Within r2SCAN+rVV10, the LiZn4Po5(101) surface (#82) is found to have a surface formation energy of 0.31 J/m².
CoAl3O6 (#7) was studied in DFT-HSE06, where its theoretical electronic band gap equals 4.16 eV.